[r2SCAN] Sc3Os4In (Im-3m): shear modulus μ = 78 GPa, E-modulus = 205 GPa
[r2SCAN] orthorhombic Ta9Ir8AuGa2Ge7 (Imm2), (031) surface plane (remark: may be polar): γ_surf = 2.17 J/m^2
[HSE06] Li2In2AlGe2As (Cmc21): theoretical band gap = 0.80 eV
[r2SCAN+rVV10] Ga3AsS3 (R3m): total magnetic moment per atom = 0.00 μB per atom